DFT results

HSE06 hybrid DFT gives Al2 O4 Sn1 (Ama2) a V/N of 14.1 Å³/atom. r2SCAN+U, scaled to measurement gives Ca1 Cl3 Tl1 (Cmcm) an Eem(Mn²⁺) from r²SCAN+U of 2.08 eV. r2SCAN meta-GGA gives Hf6PtBi2 (P-62m) a mass density of 14.15 g/cc, a ΔE vs. competing phases of -22 meV per atom, an E_coh of 5.83 eV/atom and a total density of states (TDOS) at EF of 0.50 per eV per atom. r2SCAN+U predicts that gamma-Fe2SiO4 (Fd-3m) has an energy to create one oxygen vacancy on a crystal facet of 4.63 eV. HSE06 hybrid DFT gives wurtzite-kesterite Ag2ZnSiS4 (carriers: electrons) a smallest HSE06 direct gap between the first and second conduction bands near the band edge (up to 5 eV) of 1.10 eV. r2SCAN meta-GGA gives eta-Fe5Si3 an enthalpy of formation of -0.24 eV/atom. Experiment gives it a formation enthalpy of -244.8 kJ/mol. r2SCAN meta-GGA predicts that the (100) surface of Co5 Ge1 Mn6 (Cmmm) has a surface energy per unit area of 2.17 J/m². r2SCAN meta-GGA gives Os3Te8 (R-3) an enthalpy of formation of -0.03 eV/atom. r2SCAN+rVV10 gives As1 Ge3 P2 (C2/m) a mass density of 4.41 g/cc, a ΔE vs. competing phases of 1 meV per atom and an E_coh of 3.75 eV/atom. r2SCAN meta-GGA gives MnP-type ZrTe (Pnma) a calculated Eg of 0.00 eV. r2SCAN meta-GGA gives chalcopyrite AgAlSe2 a r2SCAN electronic dielectric constant of 6.09. HSE06 hybrid DFT gives Cd1 Cu2 Ge1 S2 Te2 (Fmm2) a calculated lowest direct bandgap of 0.80 eV.